Simulation summary

With rVV10, we obtain for OsIrS4 (P2/m) (at 1.5 GPa) a lattice constant a of 4.945 Å, a lattice constant b of 3.515 Å, a lattice constant c of 6.179 Å, a density of 7.896 g/cm³, a mean distance to the nearest neighbour of 2.394 Å and a shortest distance from Os to its first shell of neighbours of 2.389 Å.

Calculations on TaVC$_2$ (R-3m) with PBEsol yield a lattice constant a of 3.056 Å, a lattice constant c of 14.77 Å, a density of 10.67 g/cm³ and a mean distance to the nearest neighbour of 2.134 Å.

Calculations on LiNiSn2O6 (C2/c) with PBE+U yield a lattice constant a of 11.31 Å, a lattice constant b of 8.229 Å, a lattice constant c of 5.924 Å and a β of the conventional cell of 112.3 °.

Calculations on K2NiF4-type ZrSr$_2$O$_4$ (-3% biaxial strain in the (001) plane) with r2SCAN yield a lattice constant a of 3.999 Å, a lattice constant c of 13.03 Å, a density of 5.266 g/cm³, a mean distance to the nearest neighbour of 2.163 Å, a shortest distance from Zr to its first shell of neighbours of 2.000 Å and a longest distance from Zr to its first shell of neighbours of 2.143 Å.

With PBE+U, we obtain for La3MnSnO8 (Cmcm) a lattice constant a of 5.873 Å, a lattice constant b of 17.91 Å and a lattice constant c of 7.857 Å.

With LDA, we obtain for ordered W$_{0.5}$Mo$_{0.5}$N (Pmm2) (-0.5% biaxial strain in the (010) plane) a lattice constant a of 2.815 Å, a lattice constant b of 2.842 Å, a lattice constant c of 4.885 Å, a density of 13.08 g/cm³, a mean distance to the nearest neighbour of 2.147 Å and a shortest distance from N to its first shell of neighbours of 2.135 Å.

With PBEsol, we obtain for cassiterite (SnO$_2$) (-1.6% biaxial strain in the (001) plane) a lattice constant a of 4.697 Å, a lattice constant c of 3.256 Å, a density of 6.969 g/cm³, a mean distance to the nearest neighbour of 2.036 Å, a shortest distance from Sn to its first shell of neighbours of 2.036 Å and a longest distance from Sn to its first shell of neighbours of 2.074 Å. In the lab, unstrained SnO2 (P42/mnm) shows a = 4.74 Å. In the lab, unstrained SnO2 (tetragonal, P42/mnm) shows a density of 7 g/cm³.

Calculations on alpha-Ti (P63/mmc) (+1.5% biaxial strain in the (0001) plane) with PBE yield a lattice constant a of 2.983 Å, a lattice constant c of 4.591 Å, a density of 4.492 g/cm³, a mean distance to the nearest neighbour of 2.870 Å, a shortest distance from Ti to its first shell of neighbours of 2.870 Å and a longest distance from Ti to its first shell of neighbours of 2.983 Å. In experiments on unstrained Ti (hcp (A3), P63/mmc), a = 2.95, c = 4.7 Å. In experiments on unstrained Ti (α, hcp, P63/mmc), the density is 4.507 g/cm³.

Calculations on In$_2$SbCl (R-3m) (at 2 GPa) with PBEsol yield a lattice constant a of 4.373 Å, a lattice constant c of 19.48 Å, a density of 5.973 g/cm³, a mean distance to the nearest neighbour of 2.972 Å, a shortest distance from Sb to its first shell of neighbours of 2.941 Å and a longest distance from Sb to its first shell of neighbours of 2.941 Å.

Calculations on Mo$_4$W$_3$ (R-3m) with PBEsol yield a lattice constant a of 2.972 Å, a lattice constant c of 43.60 Å, a density of 13.97 g/cm³ and a mean distance to the nearest neighbour of 2.687 Å.

With r2SCAN, we obtain for ordered Sc$_{0.5}$Al$_{0.5}$N (P3m1) (+0.75% uniaxial strain along [0001]) a lattice constant a of 3.314 Å, a lattice constant c of 5.205 Å, a density of 3.352 g/cm³, a mean distance to the nearest neighbour of 1.940 Å, a shortest distance from Al to its first shell of neighbours of 1.879 Å and a longest distance from Al to its first shell of neighbours of 1.980 Å.

With PBEsol, we obtain for Ni$_6$PtCo$_3$Fe$_2$ (Pm) (-2% biaxial strain in the (010) plane) a lattice constant a of 4.889 Å, a lattice constant b of 3.599 Å, a lattice constant c of 7.728 Å, a density of 10.73 g/cm³, a mean distance to the nearest neighbour of 2.395 Å and a shortest distance from Co to its first shell of neighbours of 2.370 Å.

With LDA, we obtain for Ti3SnO8 (C2/m) (+2.4% biaxial strain in the (001) plane) a lattice constant a of 9.407 Å, a lattice constant b of 6.125 Å, a lattice constant c of 4.473 Å, a density of 5.029 g/cm³, a mean distance to the nearest neighbour of 1.962 Å and a shortest distance from Sn to its first shell of neighbours of 2.030 Å.

With PBEsol, we obtain for GaInAsSb (Pmm2) (-1.5% uniaxial strain along [010]) a lattice constant a of 4.288 Å, a lattice constant b of 4.265 Å, a lattice constant c of 6.165 Å, a density of 5.614 g/cm³, a mean distance to the nearest neighbour of 2.576 Å and a shortest distance from In to its first shell of neighbours of 2.635 Å.

Calculations on GaFeCa$_3$O$_6$ (R-3c) with PBE+U yield a lattice constant a of 9.291 Å and a lattice constant c of 10.67 Å.

Calculations on ZrFeKF$_7$ (Cmcm) with PBE+U yield a lattice constant a of 6.656 Å, a lattice constant b of 10.99 Å and a lattice constant c of 8.278 Å.